At the DFT-r2SCAN level, a Ga atom (with a share of the trapped electrons; neighbours O at 1.84, 1.84 and 1.86 Å; nearest metal In at 2.57 Å; 3.54 Å from the defect) at interstitial H (charge -1; as a hydroxyl; nearest metals Zn at 2.6 Å, Zn at 2.7 Å, Zn at 2.8 Å, In at 2.9 Å and In at 3.3 Å) in a-InGaZnO₄ obtained at a quenching rate of 270 K ps⁻¹ (remark: such values missed their lab check; a learned potential made the glass; metals trap two of the electrons, and in HSE06 such forms are almost never as stable as charge +1; includes a lasting rearrangement of the glass) shows a ⁷¹Ga quadrupole coupling constant (C_Q) of 9.5 MHz and a quadrupole asymmetry parameter η of 0.44.
At the transition-state theory on optB88-vdW//r2SCAN+rVV10 level, the reaction O-H* + MoCp2H2 → O-MoH(C5H5)2* + H2 (MoCp2H2 = bis(cyclopentadienyl)dihydridomolybdenum) at a full inhibitor layer of (dimethylamino)trimethylsilane (bound by SiMe3(NMe2) + H* → SiC3H9* + C2H7N; 2.8 per nm²), less one molecule per cell, on a-SiO₂ with an OH site density of 4.1 sites/nm² (in-plane cell area 1.45 nm², pressure of the gas 10 Pa) (remark: not checked against measurements; a spectator ligand has slipped on or left its metal; one patch of a glass that a learned potential made; the slab has a lower form; with estimated vibrations) shows an Arrhenius activation energy referenced to the adsorbed state at 250 °C of 2.29 eV, a log10 of the rate constant from the adsorbed state in s⁻¹ at 250 °C of -9.3, a log10 of the back-reaction rate constant in s⁻¹ at 250 °C of -5.1 and a log10 of the reactive uptake coefficient at 250 °C of -18.5.
At the optB88-vdW//r2SCAN+rVV10 level, an inhibitor layer of 3-hexyne (bound by hexyne → C6H9* + ½ H2) on bare Ru(0001) (1.57 nm² cell) (remark: r2SCAN+rVV10 missed its lab check on layers' densities and losses) shows a saturation density of molecules, until sites are exhausted or further molecules bind over 2.0 eV more weakly than the first of 3.2 molecules per nm².
At the r2SCAN+rVV10 level, the etch step (*Si)2(*SiCl)SiCl + Br2(g) → (*Si)2SiBrCl + *SiBrCl (Br2 breaking the Si-Si dimer bond) on Si(100)-(2×1), with one Cl on each dimer atom (1.18 nm² cell) (remark: not checked against measurements; a ligand bridges two atoms, which the equation doesn't show) shows a reaction energy ΔEr (product relative to isolated reactants) of -0.62 eV.
At the DFT-r2SCAN level, copper at a Σ13 (431)[1̄11] symmetrical tilt grain boundary in body-centered cubic molybdenum (Mo-site substitution, solute areal density 0.99 nm⁻²) shows a minimum Cu-Mo distance of 2.47 Å, a Bader charge on the copper solute of -0.59 e and a GB expansion along the plane normal, referenced to the clean GB of -0.05 Å.
At the r2SCAN ΔSCF level, iridium in an interstitial position in baddeleyite-type HfO₂ (charge +1, atom: Hf with 7 O at 2.08 to 2.24 Å and 1 Ir at 2.54 Å, 2.5 Å from the defect) (remark: such values missed their lab check, which had only other elements; the frozen core may make Hf's shifts 10 to 20% too large) shows a Hf 4f binding energy shift with respect to the pristine bulk of -0.05 eV, an initial-state Hf 4f binding-energy shift with respect to the pristine crystal of 0.18 eV and a final-state relaxation contribution to the Hf 4f BE shift from the perfect-lattice value of -0.23 eV.
According to r2SCAN+rVV10//rev-vdW-DF2, the reaction Ir(acac)(CO)2* + O* → Ir(CH3C(O)CC(CH3)O)(CO)2* + OH* on Ir(111) precovered with 7.4 O per nm² (1.61 nm² cell, acac: acetylacetonate) (remark: the same calculation in rev-vdW-DF2 missed its lab check on clean surfaces' barriers) has a transition-state energy relative to the separately adsorbed reactants of 1.59 eV.